{"compound": "wurtzite gallium(III) nitride", "system": "F incorporated on the N sublattice (FN), charge +1, spin 1/2, about Cs symmetry, nucleus: N with 4 Ga at 1.94 to 1.95 Å, 1.95 Å from the atom with the most spin, mean of 2 alike", "method": "DD-PBE0 on HSE06 geometries", "remark": "this charge is never the stable one", "¹⁴N Fermi contact hyperfine constant [MHz]": 23.5, "dipolar hyperfine coupling T of ¹⁴N (A∥ = A_iso + 2T) [MHz]": 2.63, "CQ(¹⁴N) [MHz]": -0.13, "spin density integrated over the atom's Voronoi cell [electrons]": 0.059}
{"compound": "c-silicon", "system": "substitutional N dopant paired with a substitutional Ge dopant (NSi–GeSi), charge 0, spin 1/2, about C3v symmetry, nucleus: N with 3 Si at 1.84 Å, part of the defect, 3.09 Å from the atom with the most spin", "method": "PBEsol on HSE06 geometries", "remark": "sensitive to the k-mesh", "¹⁴N Fermi contact hyperfine constant [MHz]": 43.3, "dipolar hyperfine coupling T of ¹⁴N (A∥ = A_iso + 2T) [MHz]": 1.45, "CQ(¹⁴N) [MHz]": -2.63, "spin density integrated over the atom's Voronoi cell [electrons]": 0.064}
{"compound": "h-BN", "space_group": "P63/mmc", "system": "vacancy of N, at the measured lattice, charge 0, spin 1/2, about Cs symmetry, nucleus: N with 3 B at 1.44 to 1.45 Å, 4.38 Å from the atom with the most spin, mean of 2 alike", "method": "DD-PBE0 on HSE06 geometries", "¹⁴N Fermi contact hyperfine constant [MHz]": 1.59, "dipolar hyperfine coupling T of ¹⁴N (A∥ = A_iso + 2T) [MHz]": 0.43, "CQ(¹⁴N) [MHz]": -0.10, "spin density integrated over the atom's Voronoi cell [electrons]": 0.009}
{"compound": "monoclinic hafnium dioxide", "system": "N incorporated on the O sublattice (NO), charge +2, spin 1/2, on the O site with 3 Hf at a mean 2.08 Å, about C1 symmetry, nucleus: N with 1 O at 1.39 Å and 2 Hf at 2.14 to 2.24 Å, part of the defect and with the most spin", "method": "hybrid DFT (HSE06)", "¹⁴N Fermi contact hyperfine constant [MHz]": 33.9, "dipolar hyperfine coupling T of ¹⁴N (A∥ = A_iso + 2T) [MHz]": 40.4, "CQ(¹⁴N) [MHz]": -7.11, "nuclear quadrupole coupling asymmetry η": 0.52, "spin density integrated over the atom's Voronoi cell [electrons]": 0.784, "integrated s spin density inside the atomic PAW sphere [electrons]": 0.022}
{"compound": "β-gallia", "space_group": "C2/m, monoclinic", "system": "Ga vacancy paired with N incorporated on the O sublattice (VGa–NO), charge +3, spin 1/2, on the Ga site with 4 O at a mean 1.84 Å and the O site with 3 Ga at a mean 1.91 Å, about Cs symmetry, nucleus: N with 3 O at 1.32 to 1.33 Å, part of the defect and with the most spin", "method": "r2SCAN on HSE06 geometries", "remark": "in a test radical the isotropic part was over 25% off the all-electron value", "¹⁴N Fermi contact hyperfine constant [MHz]": 134, "dipolar hyperfine coupling T of ¹⁴N (A∥ = A_iso + 2T) [MHz]": 30.1}
{"compound": "β-silicon nitride", "system": "Sb incorporated on the N sublattice (SbN), charge -3, spin 1/2, on the N site with 3 Si at a mean 1.74 Å, about C1 symmetry, nucleus: N with 3 Si at 1.71 to 1.82 Å, 4.61 Å from the atom with the most spin", "method": "r2SCAN on HSE06 geometries", "remark": "this charge is never the stable one; in a test radical the isotropic part was over 25% off the all-electron value", "¹⁴N Fermi contact hyperfine constant [MHz]": 12.4, "dipolar hyperfine coupling T of ¹⁴N (A∥ = A_iso + 2T) [MHz]": 1.24}
{"compound": "Si2N2O", "space_group": "Cmc21", "system": "Zn on Si's site, charge 0, spin 1, about C1 symmetry, nucleus: N with 2 Si at 1.73 to 1.74 Å and 1 Zn at 1.99 Å, with the most spin, mean of 2 alike", "method": "r2SCAN on HSE06 geometries", "remark": "in a test radical the isotropic part was over 25% off the all-electron value", "¹⁴N Fermi contact hyperfine constant [MHz]": 23.2, "dipolar hyperfine coupling T of ¹⁴N (A∥ = A_iso + 2T) [MHz]": 17.0}
{"compound": "wurtzite aluminum nitride", "system": "C incorporated on the Al sublattice (CAl), charge +2, spin 1/2, about Cs symmetry, nucleus: N with 3 Al at 1.88 to 1.90 Å, with the most spin", "method": "hybrid DFT (HSE06)", "¹⁴N Fermi contact hyperfine constant [MHz]": 24.4, "dipolar hyperfine coupling T of ¹⁴N (A∥ = A_iso + 2T) [MHz]": 37.6, "CQ(¹⁴N) [MHz]": 5.83, "nuclear quadrupole coupling asymmetry η": 0.04, "spin density integrated over the atom's Voronoi cell [electrons]": 0.831, "integrated s spin density inside the atomic PAW sphere [electrons]": 0.019}
{"compound": "α-quartz silicon dioxide", "space_group": "P3221, trigonal", "system": "N incorporated on the O sublattice paired with Ge incorporated on the Si sublattice (NO–GeSi), charge 0, spin 1/2, about C1 symmetry, nucleus: N with 1 Si at 1.71 Å and 1 Ge at 1.80 Å, part of the defect and with the most spin", "method": "r2SCAN on HSE06 geometries", "remark": "in a test radical the isotropic part was over 25% off the all-electron value", "¹⁴N Fermi contact hyperfine constant [MHz]": 51.3, "dipolar hyperfine coupling T of ¹⁴N (A∥ = A_iso + 2T) [MHz]": 40.8}